{"formula": "single Bi atom on freestanding monolayer 1H-WSe2 with a V_W defect", "xc": "HSE06+rVV10 on r²SCAN+rVV10 geometries", "remark": "the same calculation in r2SCAN+rVV10 missed its lab check", "adsorption energy at the most stable site, relative to the isolated atom (positive = bound) [eV]": 3.99, "transition-state energy relative to the isolated atom, for passage through the sheet [eV]": -1.30, "ΔE at the most stable site, relative to an adatom on the defect-free sheet [eV]": -3.65, "energy change from an adatom on the pristine sheet to the transition state for crossing the sheet [eV]": -0.95}
{"formula": "Zr4Al3", "sg": "#191", "case": "Al monovacancy", "xc": "PBEsol + transition-state theory with r²SCAN vibrations", "remark": "the same calculation in r2SCAN missed its lab check on diffusion in compounds; a lower path may exist", "base-10 logarithm of the c-axis defect diffusivity in cm²/s at 300 °C": -53.2}
{"formula": "the reaction TaI* → Ta* + I* on N-terminated ε-TaN(10-11)", "xc": "r²SCAN+rVV10//rev-vdW-DF2", "remark": "this method puts whole depositions too far uphill", "reaction energy relative to isolated adsorbed species, without coadsorbate interactions [eV]": 0.32}
{"formula": "a-Ta2O5 with a surface OH coverage of 4.7 per nm²", "case": "reaction Hf(NEtMe)4 → Hf(NEtMe)3* + NEtMe* (Hf(NEtMe)4 = tetrakis(ethylmethylamido)hafnium), 1.27 nm² cell", "xc": "rev-vdW-DF2//r²SCAN+rVV10", "remark": "r2SCAN+rVV10 missed its lab check on barriers; crowded by its periodic images; one patch of a glass that a learned potential made; other bonds change too; the slab has a lower form", "activation barrier from the adsorbed state [eV]": 0.57}
{"formula": "tantalum", "sg": "#229", "case": "freestanding [110]-oriented nanowire, 0.44 nm in diameter,, 4 atoms per repeat, 300 K, current along the wire", "xc": "DFT-r2SCAN", "remark": "not checked against measurements; magnetic here, unlike the bulk, perhaps spuriously; another spin state competes", "ballistic Landauer conductance [G₀]": 1.98, "area-normalized ballistic conductance [×10¹⁵ S/m²]": 0.989, "ballistic G/A as a fraction of the bulk value": 0.581, "relative conductivity σ/σ_bulk (constant-τ approximation, same τ for both)": 0.539}
{"formula": "non-crystalline SiO2 of normal mass density from a bond-switching simulation", "case": "reaction Si-O + NH3 → Si-NH2 + H-O of one molecule with one Si-O bond, mean over 3 typical bonds", "xc": "r²SCAN on r²SCAN+rVV10 geometries", "remark": "barely checked against measurements; the glass is a bond-switching model; probably about 0.2 eV too low, to judge by coupled cluster on molecules; at some sites the attacked bond doesn't fully break", "E(TS) − E(free molecule) − E(empty glass) [eV]": 2.11}
{"formula": "hydroxylated (001) face of monoclinic-phase HfO2 bearing 7.6 bridging OH groups per square nanometer", "case": "N atom (in C6H18N3Sn; bonded to 2 C and Sn; one of 2 alike) of the adsorbed product of the step O-H* + Sn(NMe2)4 → O-Sn(NMe2)3* + HNMe2, coverage 0.95 per nm²", "xc": "r²SCAN ΔSCF on r²SCAN+rVV10 geometries", "remark": "its lab check passed, but had no case like this; the product may have lower forms", "N 1s BE (vs. E_vac of the adsorbate-free surface, one-point calibration to experiment) [eV]": 402.39}
{"formula": "fragmentation of an isolated BCl3(NH3) molecule into BCl3⁻ and NH3 upon electron attachment", "xc": "CCSD(T)//ωB97X-D3(BJ)", "remark": "not checked against measurements", "reaction threshold energy from thermochemistry at 0 K [eV]": 0.49}
{"formula": "c-indium oxide", "case": "O monovacancy complexed with C at the O position, charge +1, spin 1/2, about C1 symmetry", "xc": "DD-PBE0 on HSE06 geometries", "remark": "this charge is never the stable one", "summed spin population Σρ(C) [electrons]": 0.73, "summed spin population Σρ(In) [electrons]": 0.05, "summed spin population Σρ(O) [electrons]": 0.21}
{"formula": "tetragonal P42/nmc HfO2 with Ce substituting 9.38% of the cations", "case": "stress-free, one quasi-random Hf29Ce3O64 cell", "xc": "r²SCAN+rVV10", "smallest pseudocubic lattice constant [Å]": 5.082, "length of the middle pseudocubic axis [Å]": 5.089, "longest pseudocubic lattice parameter [Å]": 5.195}
{"formula": "oxygen vacancy in 2:1:2 amorphous In-Ga-Zn oxide (In:Ga:Zn cation ratio)", "case": "161-atom sample no. 6", "xc": "r²SCAN + transition-state theory", "remark": "a learned potential made the glass; not checked against measurements; corrected for the glass's own relaxation", "log₁₀ Dq (cm² s⁻¹), q = +2, at 100 °C": -24.0, "log₁₀ Dq (cm² s⁻¹), q = +2, at 200 °C": -19.4, "log₁₀ Dq (cm² s⁻¹), q = +2, at 300 °C": -16.3, "log₁₀ Dq (cm² s⁻¹), q = +2, at 400 °C": -14.2}
{"formula": "Sc,F-codoped polar orthorhombic HfO2 (Pca2₁) with Sc on 6.25% of cation sites and F on 3.12% of anion sites", "case": "stress-free, one quasi-random Hf30Sc2O62F2 cell, lowest unconstrained path found for polarization reversal in 32 formula units", "xc": "HSE06 on r²SCAN+rVV10 geometries", "remark": "not checked against measurements", "activation barrier for ferroelectric switching [meV per formula unit]": 61.4}
{"formula": "a-Al2O3 with a surface OH coverage of 7.2 per nm²", "case": "reaction O-[C4H12NSi]* + MoOF4 → O-MoOF3* + [C4H12NSi]F at a full inhibitor layer of bis(dimethylamino)dimethylsilane (bound by SiMe2(NMe2)2 + H* → SiC4H12N* + C2H7N; 1.8 per nm²), 1.11 nm² cell, gas at 10 Pa", "xc": "transition-state theory on optB88-vdW//r²SCAN+rVV10", "remark": "not checked against measurements; from a constrained structure, not a true saddle; one patch of a glass that a learned potential made; other bonds change too; the slab has a lower form; with estimated vibrations", "log₁₀ of the net reaction rate per surface site (s⁻¹) at 250 °C, side reactions ignored": -3.0, "log₁₀ of the net reaction rate per surface site (s⁻¹) at 400 °C, side reactions ignored": -2.4, "log₁₀ of the net reaction rate per surface site (s⁻¹) at 550 °C, side reactions ignored": -2.0}
{"formula": "AlN(10-10) passivated with one NH2 group on every outermost Al and one H atom on every outermost N", "case": "band of the symmetric C-H stretch of CH3 bonded to N (one mode per cell) at the reacting site after the step N-H* + Hf(NEtMe)4 → N-Hf(NEtMe)3* + HNEtMe, 0.9 nm² cell", "xc": "DFT-PBEsol", "remark": "not checked against measurements; the product may have lower forms", "out-of-plane IR intensity per cell [km/mol]": 3.9}
{"formula": "CHNH(ads) → CH(ads) + NH(ads) on Co(0001)", "xc": "rev-vdW-DF2", "remark": "the saddle has no imaginary mode on a rigid slab", "C-N bond length in the transition state (breaking bond) [Å]": 1.95, "q_ads(TS), net Bader charge [e]": -0.97, "ZPE difference between transition state and initial state [eV]": -0.07}
{"formula": "Sc4Rh7Ge6", "sg": "#229", "case": "r2SCAN structure", "xc": "PBEsol + Boltzmann transport with a constant mean free path", "remark": "the same calculation in r2SCAN missed its lab check", "apparent Hall density at T = 295 K based on the magnitude of the average RH [×10²² cm⁻³]": 1.23, "Hall mobility per nm of mean free path at 295 K [cm²/Vs]": 2.53}